tetragonal CaSiN2 (calcium silicon nitride) [I-42d] by PBE -> magnetic moment 0.0 μB per atom
rhombohedral TaVF7 [R3] by r²SCAN+U (remark: the magnetic order is undecided) -> magnetic moment 0.3 μB per atom
monoclinic (HClO)(Cl2O) [P2_1] by r²SCAN+D4 -> magnetic moment 0.0 μB per atom
cubic Nb4Rh3B3 [Pm-3m] by r2SCAN -> magnetic moment 0.0 μB per atom